Calculated properties

We ran DFT-PBE on 2H-AlCuO<sub>2</sub> (P6<sub>3</sub>/mmc) (-2.4% biaxial strain in the (0001) plane) and found that its calculated band gap is 1.82 eV.
We ran DFT-r2SCAN on Bi<sub>2</sub>GeSe<sub>2</sub>Te<sub>2</sub> (I-4m2) and found that its calculated band gap is 0.00 eV.
When O<sub>8</sub>Si<sub>3</sub>Ti (P3) (at 1.5 GPa) is calculated with rSCAN, the calculated band gap is 4.90 eV.
When MgPdZn2 (Fm-3m) is calculated with DFT-PBE, the calculated band gap is 0.00 eV.